At the BEEF-vdW on rev-vdW-DF2 geometries level, an ordered monolayer of the alkene C6H12 (Si-H* + R-CH=CH2 → Si-CH2CH2R*, R = butyl) on (110)-oriented silicon passivated with one hydrogen atom on each topmost atom (areal density 3.19 nm⁻², 2-molecule supercell) (remark: this kind of calculation missed its lab check; such changes were mostly too negative) shows a ΔWF upon coating (vacuum-level offset, band bending not included) of -0.54 eV.
At the HSE06 level, monoclinic HfO2 of space group P21/c doped with Al at a 6.25% cation-site fraction and H at a 3.12% anion-site fraction (relaxed lattice parameters and positions (zero stress), one Hf30Al2O62H2 SQS, no configurational averaging) (remark: not checked against measurements) shows a calculated Eg (counting any defect levels) of 5.47 eV.
According to LC-ωPBE-D3(BJ)/SMD//B3LYP-D4, the aqueous cleavage of the Ge-H bond of GeH2(GeH3)-H (a cluster model of germanium) by F⁻ with NH4⁺ (with 3 extra waters treated explicitly, 1 mol L⁻¹ preassembled etchant, direct pathway involving no adduct) (remark: this method missed its lab check; ωB97M-V's barriers for Ge and SiGe are far above those from measured etch rates) has a Gibbs free energy barrier at 25 °C (largest rise from the reactants or any preceding minimum) of 153.0 kJ/mol and a log10 k (Eyring, per bond, k in s⁻¹, 25 °C, 1 M preassociated etchant) of -14.0.
At the r2SCAN + harmonic transition-state theory level, V_O near the interface of SiO2 on Si0.5Ge0.5(001), Si0.5Ge0.5 lattice-matched in plane to Si (5.7 Å into the amorphous SiO2 from interface 1, total charge 0, reaction: Si-Si + H2 → Si-H + H-Si) (remark: one path at one site in one model; only H's modes are counted; no tunnelling; not checked against measurements) shows a KIE (kH/kD) of the reverse reaction at 125 °C of 2.6 and a KIE (kH/kD) of the reverse reaction at 400 °C of 1.9.